compound  space group  case  functional  remark  result
monoclinic SnPdS3  C2/m  electrons in the conduction band  r2SCAN + spin-orbit coupling  -  Seebeck coefficient at 900 K (doping 1e+18 per cm³) -636 μV/K; Seebeck coefficient at 900 K (doping 1e+19 per cm³) -448 μV/K; Seebeck coefficient at 900 K (doping 1e+20 per cm³) -259 μV/K; Seebeck coefficient at 900 K (doping 1e+21 per cm³) -120 μV/K
triclinic Al2ZnTe3Se  P1  electrons in the conduction band  r2SCAN + spin-orbit coupling  -  Seebeck coefficient at 900 K (doping 1e+18 per cm³) -553 μV/K; Seebeck coefficient at 900 K (doping 1e+19 per cm³) -360 μV/K; Seebeck coefficient at 900 K (doping 1e+20 per cm³) -202 μV/K; Seebeck coefficient at 900 K (doping 1e+21 per cm³) -103 μV/K
monoclinic Bi2BaF8  C2/m  electrons in the conduction band  HSE06 + spin-orbit coupling  -  Seebeck coefficient at 900 K (doping 1e+18 per cm³) -792 μV/K; Seebeck coefficient at 900 K (doping 1e+19 per cm³) -594 μV/K; Seebeck coefficient at 900 K (doping 1e+20 per cm³) -395 μV/K; Seebeck coefficient at 900 K (doping 1e+21 per cm³) -195 μV/K
tetragonal ordered AgGa0.5Al0.5S2  I-4  electrons in the conduction band  r2SCAN + spin-orbit coupling  -  Seebeck coefficient at 900 K (doping 1e+18 per cm³) -446 μV/K; Seebeck coefficient at 900 K (doping 1e+19 per cm³) -253 μV/K; Seebeck coefficient at 900 K (doping 1e+20 per cm³) -97 μV/K
melilite-type MgBa2Ge2O7  -  p-type transport  r2SCAN + spin-orbit coupling  The holes are so heavy that they may hop rather than move in bands, which the calculation assumes  Seebeck coefficient at 900 K (doping 1e+18 per cm³) 879 μV/K; Seebeck coefficient at 900 K (doping 1e+19 per cm³) 681 μV/K; Seebeck coefficient at 900 K (doping 1e+20 per cm³) 482 μV/K; Seebeck coefficient at 900 K (doping 1e+21 per cm³) 284 μV/K
D022 VAl3  I4/mmm  holes  r2SCAN + spin-orbit coupling  The undoped crystal's own electrons and holes change the coefficient by 10 μV/K or more up to 10²¹ per cm³ at 300 K, up to 10²¹ at 600 K and up to 10²¹ at 900 K, and the second set's often at heavier doping and lower temperature too. Those values hang on the overlap, and on giving electrons and holes the same relaxation time. HSE06 gives these bands no gap  Seebeck coefficient at 900 K (doping 1e+18 per cm³) 5 μV/K; Seebeck coefficient at 900 K (doping 1e+19 per cm³) 5 μV/K; Seebeck coefficient at 900 K (doping 1e+20 per cm³) 11 μV/K; Seebeck coefficient at 900 K (doping 1e+21 per cm³) 58 μV/K
triclinic TaLu3O7  P-1  electrons in the conduction band  r2SCAN + spin-orbit coupling  -  Seebeck coefficient at 900 K (doping 1e+18 per cm³) -760 μV/K; Seebeck coefficient at 900 K (doping 1e+19 per cm³) -561 μV/K; Seebeck coefficient at 900 K (doping 1e+20 per cm³) -363 μV/K; Seebeck coefficient at 900 K (doping 1e+21 per cm³) -169 μV/K
triclinic InPSeS3  P1  electrons in the conduction band  r2SCAN + spin-orbit coupling  -  Seebeck coefficient at 900 K (doping 1e+18 per cm³) -713 μV/K; Seebeck coefficient at 900 K (doping 1e+19 per cm³) -515 μV/K; Seebeck coefficient at 900 K (doping 1e+20 per cm³) -321 μV/K; Seebeck coefficient at 900 K (doping 1e+21 per cm³) -147 μV/K